Calculated properties

Q: What does MS-PBEl give for Br substituting for Se (next to 4 Ca) in BaCa2MgSe4 (space group Cmcm) (1 in 16) (remark: doubtful: it includes the strain energy of another functional's geometry)?
A: The substitution energy is 0.9 eV.

Q: What does vdW-DF3-opt1 give for a Si-on-As substitution (site 2 of 6) in In6GaAs6Sb (space group #8) (1/18 substitution) (remark: doubtful)?
A: The substitution energy is 1.3 eV.

Q: What does PBEsol give for a Sb-on-Sn substitution (site 2 of 3) in Mg4Pd2Sn5 (space group #10) (1/15 substitution) (remark: doubtful)?
A: The substitution energy is 0.1 eV.

Task: estimate the optPBE-vdW result for a Nb-on-Ti substitution in Ti2VMo2 (space group #166) (1/14 substitution) (remark: doubtful: it includes the strain energy of another functional's geometry).
Answer: substitution energy 0.0 eV